Q: What does r²SCAN give for CsY3Ru8Ge4Si2As2 [P4/mmm, no. 123]?
A: The K_0 is 89 GPa.

Q: What does r²SCAN give for Mg3WN4 [I-43m, no. 217]?
A: The K_0 is 182 GPa.

Q: What does GGA-PBEsol give for wadeite-type K2HfSi3O9?
A: The K_0 is 65 GPa.

Q: What does r²SCAN give for CuCdScS3 [R3m, no. 160]?
A: The K_0 is 75 GPa.

Q: What does r²SCAN give for FeB2 (iron diboride) [Pmma, no. 51]?
A: The K_0 is 224 GPa.

Task: estimate the r²SCAN+rVV10 result for CsAlTeS [Cc, no. 9].
Answer: K_0 16 GPa

Task: estimate the r²SCAN+U result for WMoO6 [P21/c].
Answer: K_0 39 GPa

Q: What does r²SCAN give for Pt5Au4B [Cmcm]?
A: The K_0 is 199 GPa.

Task: estimate the r²SCAN result for Ni4In2RhRuO12 [R3, no. 146].
Answer: K_0 184 GPa

Q: What does r²SCAN give for Al5Zr16N12 [Pmma, no. 51]?
A: The K_0 is 193 GPa.

Q: What does r²SCAN give for FeSiN2 [Cc]?
A: The K_0 is 205 GPa.

Q: What does r²SCAN+rVV10 give for Cs5HgCl4 [P4/mmm, no. 123]?
A: The K_0 is 18 GPa.

Task: estimate the r²SCAN result for NbS (niobium monosulfide) [I41md, no. 109].
Answer: K_0 189 GPa

Q: What does r²SCAN+rVV10 give for ScZr3Si4Te4 [P4mm, no. 99]?
A: The K_0 is 51 GPa.

Task: estimate the r²SCAN result for PdAu17In36 [P4/mmm, no. 123].
Answer: K_0 69 GPa

Q: What does r²SCAN give for K2F [P63/mmc, no. 194]?
A: The K_0 is 12 GPa.